amorphous SiO$_2$ with 4.1 OH per 100 Å² of surface, H2 adsorbed on a full inhibitor layer of butylphosphonic acid (bound by BuPO3H2 + OH* → PC4H10O3* + H2O; 3.4 per nm²), 1.45 nm² cell, gas at 10 Pa; transition-state theory on HSE06-D3(BJ)//r²SCAN+rVV10 (remark: r2SCAN+rVV10 missed its lab check on layers' densities and losses; one patch of a glass that a learned potential made; the slab has a lower form); log10 of the equilibrium fractional coverage by the intact molecule, ignoring reactions (250 °C) -7.7